Crystal & Space group & Case & Functional & Remark & Result \\
\hline
AlH2Cl adsorbed on Al/Ir-terminated IrAl(110) & - & - & detailed balance with unit sticking on optB88-vdW//rev-vdW-DF2 & the same calculation in rev-vdW-DF2 missed its lab check on binding energies; a bond is so stretched that an adsorbate may be little more than its pieces & log10 of the desorption rate constant in s⁻¹ (200 °C) -18.8; log10 of the desorption rate constant in s⁻¹ (300 °C) -12.7; log10 of the desorption rate constant in s⁻¹ (400 °C) -8.4 \\
a-Ga-Zn-O (Ga:Zn = 1:5) containing an H_i defect & - & - & r²SCAN + transition-state theory & a learned potential made the glass; the activation energy is too high, to judge by measurements & standard deviation over samples of the activation energy of the defect's diffusivity (charge +1, 100 to 400 °C) 0.18 eV \\
dissociation step *cyclo[CH$_{2}$CH$_{2}$CHCHCH] → *CpH + *H on the (100) surface of TiN (N/Ti-terminated) & - & - & rev-vdW-DF2 & - & C-H distance in the transition state (breaking bond) 1.94 Å; magnitude of the transition state's imaginary frequency (rigid slab) 287 cm-1; net Bader charge on the adsorbate in the transition state -0.51 e; zero-point correction to the forward barrier -0.15 eV \\
rutile polymorph of TiO$_{2}$ & - & (100) film strained 50% of the way to the lattice of RhO2, space group Pnn2 & PBEsol & not checked against measurements & lowest zone-center optical phonon (24-atom cell, no LO-TO splitting) 51 cm-1; highest zone-center optical phonon (24-atom cell, no LO-TO splitting) 804 cm-1 \\
gas-phase dissociative electron attachment e⁻ + iPr-amd → CH3CNCH(CH3)2 + NiPr⁻ & - & parent molecule: the neutral radical of the N,N'-diisopropylacetamidinato ligand & B2GP-PLYP-D3(BJ)//ωB97X-D3(BJ) & not checked against measurements & thermochemical threshold energy at 0 K 3.07 eV \\
zirconium oxide (ZrO$_{2}$) & P4$_{2}$/nmc, No. 137 & P at the O position (PO) & r²SCAN with HSE06 band edges & an unsure finite-size correction; the host's gap may be too narrow; this method missed its lab check & transition level above valence band (+7/+1) 3.60 eV; transition level below conduction band (+7/+1) 2.11 eV \\
electron-impact cracking of AsOF$_{2}$ gas to AsOF⁺ + F + 2e⁻ & - & - & ωB97M-V//ωB97X-D3(BJ) & not checked against measurements & thermochemical threshold energy at 0 K 13.67 eV \\
solid-phase Rh(acac)3 (acac = acetylacetonate) & - & hypothetical molecular crystal, P21/c, primitive cell containing 4 f.u., structure prototype: the Cr analog & r²SCAN+rVV10//rev-vdW-DF2 & the same calculation in rev-vdW-DF2 missed its lab check on differences between like compounds & static sublimation energy (no vibrations) 155.9 kJ/mol; sublimation enthalpy at 298 K 149.2 kJ/mol \\
amorphous organosilicate dielectric (SiCOH) containing one -CH3 group per silicon atom (simulated as Si$_{22}$C$_{22}$O$_{33}$H$_{66}$) & - & reaction Si-CH3 + NH3 → Si-NH2 + CH4 of one molecule with one Si-CH3 bond, single site chosen for a low-energy transition state: bond length 1.84 Å, Si under attack with 3 O and 1 C neighbors, departing C with 3 H and 1 Si neighbors and angles to the bond of 110°, 111° and 113° & PBE0-D3(BJ) on r²SCAN+rVV10 geometries & the glass is a bond-switching model & calculated gap of the cell at Γ (before the molecule comes) 7.66 eV; calculated gap of the cell at Γ (with the molecule beside it, before it reacts) 6.80 eV; calculated gap of the cell at Γ (at the transition state) 5.38 eV; calculated gap of the cell at Γ (in the product) 7.03 eV \\
titanium trialuminide (Al$_{3}$Ti) & I4/mmm, No. 139 & substrate-free layer, 1.07 nm thick, parallel to the (001) plane, D022 structure, 5 atomic layers, both faces Al-terminated, 300 K, current along [110] & PBEsol on rescaled r²SCAN geometries & not checked against measurements & ballistic conductance per width 5.56 G₀/nm; ballistic conductance per cross-sectional area 0.403 ×10¹⁵ S/m²; ratio to the bulk's ballistic conductance per area 0.823; ratio to the bulk's conductivity (at the same constant relaxation time) 0.558 \\
amorphous SiO$_{2}$ surface with OH at an areal density of 4.1 nm⁻² & - & surface O atom (bonded to Si, and to Hf of the adsorbate; 0.5 Å below the adsorbate-free surface's top heavy atom; one of 3 alike) beside the adsorbed product of the step O-H* + (O)2Hf(C5H5)(NMe2)* → (O)3Hf(C5H5)* + HNMe2 (earlier: HfCp(NMe2)3 binds at O-H and loses NMe2 as HNMe2, then the grafted group loses NMe2 as HNMe2 to another O-H), adsorbed at an areal density of 0.69/nm² & r²SCAN+rVV10 & one small patch, and a learned potential made the glass; the surface is metastable, as it has a lower form; the product may have lower forms & bond length O-Si 1.61 Å; bond length O-Hf (to the adsorbate) 1.98 Å \\
gas-phase reaction Ge(iBu)Cl3 → GeHCl3 + Me2C=CH2 & - & - & transition-state theory on r²SCAN-D4//PBE0-D3(BJ) & not checked against measurements & log10 of the high-pressure rate constant in s⁻¹ (200 °C) -18.3; log10 of the high-pressure rate constant in s⁻¹ (300 °C) -12.8; log10 of the high-pressure rate constant in s⁻¹ (400 °C) -9.0 \\
zinc-blende aluminum monophosphide & F$\bar{4}$3m, No. 216 & H at the P position (HP) & r2SCAN & - & unpaired electrons (charge +2) 0.0; unpaired electrons (charge 0) 0.0; unpaired electrons (charge -1) 1; local moment on the H atom (charge -1, in its PAW sphere) -0.01 μB \\
c-C(CH$_{2}$CH$_{3}$)CH$_{2}$CH$_{2}$CH$_{2}$CH$_{2}$CH$_{2}$/Mo(321) & - & - & r²SCAN+rVV10//rev-vdW-DF2 & the same calculation in rev-vdW-DF2 missed its lab check & formation energy (against CH4(g) and H2(g)) 4.81 eV \\
tetragonal P42/nmc Hf$_{0.5}$Zr$_{0.5}$O$_{2}$ with Mg and W substituting 3.12% and 3.12% of the cations, respectively & - & zero pressure, one Hf$_{15}$Zr$_{15}$MgWO$_{64}$ SQS & r²SCAN+rVV10 & - & density 8.223 g/cm³ \\
gaseous BF3(NHMe2) & - & name: (dimethylamine)trifluoroboron & B2GP-PLYP-D3(BJ)//ωB97X-D3(BJ) & not checked against measurements & vertical ionization energy 12.24 eV; adiabatic ionization energy (the cation is in loosely held pieces) 9.12 eV \\